Compound	Space group	Case	Method	Result
Mg3Al2N4	C2/c, #15	-3% uniaxial strain along [001]	PET-MAD-S 1.6 (machine-learned potential)	strain energy 4.535 meV/atom; uniaxial tensile stress (negative in compression) -4.258 GPa
TaAs	I41md	-0.5% biaxial strain in the (001) plane	MACE-MPA-0 (machine-learned potential)	strain energy 1.170 meV/atom; direction-averaged in-plane stress σip (positive for tension) -2.144 GPa
HfZr2TiO8	I-4	+1% biaxial strain in the (001) plane	MACE-MPA-0+D3(BJ) (machine-learned potential)	strain energy 3.409 meV/atom; direction-averaged in-plane stress σip (positive for tension) 4.838 GPa
rutile iridium oxide	-	+0.5% biaxial strain in the (110) plane	MACE-MPA-0 (machine-learned potential)	strain energy 0.978 meV/atom; direction-averaged in-plane stress σip (positive for tension) 2.791 GPa
In2YAl3N6	Cm, #8	+1% biaxial strain in the (001) plane	PBEsol	strain energy 1.971 meV/atom; direction-averaged in-plane stress σip (positive for tension) 2.489 GPa
InAlP2	P-4m2, #115	-1% uniaxial strain along [001]	revPBE+D3(BJ)	strain energy 0.460 meV/atom; uniaxial tensile stress (negative in compression) -0.625 GPa
B3PAs2	Imm2, #44	+0.8% biaxial strain in the (100) plane	PBEsol	strain energy 1.919 meV/atom; direction-averaged in-plane stress σip (positive for tension) 3.008 GPa
AlSc4N5	I4/m	+0.75% uniaxial strain along [001]	PET-MAD-S 1.6 (machine-learned potential)	strain energy 0.597 meV/atom; uniaxial tensile stress (negative in compression) 2.453 GPa
FeSb2	I4/mcm	-1% uniaxial strain along [001]	MACE-MPA-0 (machine-learned potential)	strain energy 0.633 meV/atom; uniaxial tensile stress (negative in compression) -1.005 GPa
CuAu-type InGaP2	-	+2% biaxial strain in the (001) plane, other dimensions held	GFN1-xTB (tight binding)	strain energy 9.002 meV/atom; direction-averaged in-plane stress σip (positive for tension) 2.867 GPa
Cd2ZnCl6	-	two-dimensional (2D) nanosheet, +1.2% biaxial strain in its plane	PBE+D3	strain energy 1.621 meV/atom; average in-plane stress (tensile positive) 0.562 N/m
cadmium sulphide	P63/mmc, #194	+2% uniaxial strain along [11-20]	PBEsol	strain energy 1.333 meV/atom; uniaxial tensile stress (negative in compression) 1.151 GPa
Ti4C3N	Pm-3m, #221	+1.6% biaxial strain in the (001) plane	GFN1-xTB (tight binding)	strain energy 7.575 meV/atom; direction-averaged in-plane stress σip (positive for tension) 7.131 GPa
MgZn3S2Se2	P3m1, #156	-2.25% uniaxial strain along [0001]	PBE	strain energy 3.353 meV/atom; uniaxial tensile stress (negative in compression) -2.095 GPa
HfPtPd2Ge2	P2/m, #10	+3.6% shear strain between [100] and [010]	PET-OMAD-S (machine-learned potential)	strain energy 2.880 meV/atom; shear stress σs 1.605 GPa
tungsten ditelluride	-	two-dimensional (2D) nanosheet, -0.8% uniaxial strain in its plane, at right angles to a shortest lattice vector	PBEsol	strain energy 0.805 meV/atom; uniaxial stress as force per unit width (positive for tension) -0.810 N/m
Na2ZnBr4	Pnma, #62	-1.5% biaxial strain in the (001) plane	r²SCAN	strain energy 1.378 meV/atom; direction-averaged in-plane stress σip (positive for tension) -0.394 GPa
VTa2NbO8	Cmmm, #65	-1% biaxial strain in the (010) plane	CHGNet 0.3.0 (machine-learned potential)	strain energy 2.808 meV/atom; direction-averaged in-plane stress σip (positive for tension) -3.866 GPa
CsBaI3	Pnma, #62	-1.5% uniaxial strain along [001]	MACE-MPA-0+D3(BJ) (machine-learned potential)	strain energy 0.327 meV/atom; uniaxial tensile stress (negative in compression) -0.149 GPa
Ba4Nb2O9	P63/m	+2.4% biaxial strain in the (0001) plane	PBEsol	strain energy 8.615 meV/atom; direction-averaged in-plane stress σip (positive for tension) 3.361 GPa
zinc oxide	-	-1.5% biaxial strain in the (0001) plane	MACE-MPA-0 (machine-learned potential)	strain energy 3.831 meV/atom; direction-averaged in-plane stress σip (positive for tension) -3.342 GPa
Ge5Si3	P3m1, #156	+3.6% uniaxial strain along [1-100], other dimensions held	PBEsol	strain energy 12.77 meV/atom; uniaxial tensile stress (negative in compression) 5.110 GPa
lithium hexafluoroarsenate	R-3, #148	+2.25% shear strain between [11-20] and [1-100]	PET-OMat-S (machine-learned potential)	strain energy 0.319 meV/atom; shear stress σs 0.363 GPa
cubic SrTiO3	Pm-3m	+1.5% uniaxial strain along [001]	PET-OMat-S (machine-learned potential)	strain energy 2.124 meV/atom; uniaxial tensile stress (negative in compression) 3.636 GPa